At the RPBE level, NbN (niobium mononitride) (Fm-3m, No. 225) (in shear on (110) along [001], other stresses relaxed) (remark: in r2SCAN the structure is unstable, or nearly so, even before it's strained) shows a true shear stress at a shear strain of 1.4% of 0.89 GPa, a true shear stress at a shear strain of 3.5% of 2.41 GPa, a true shear stress at a shear strain of 7% of 5.37 GPa, a true shear stress at a shear strain of 10.5% of 7.83 GPa, a true shear stress at a shear strain of 14% of 9.64 GPa and a true shear stress at a shear strain of 15.8% of 9.97 GPa. According to r2SCAN, PtAl2 (Fm-3m) (fluorite-type structure, in shear on (001) along [100], other stresses relaxed) (remark: past the first instability in r2SCAN) has a true shear stress at a shear strain of 8.8% of 3.29 GPa.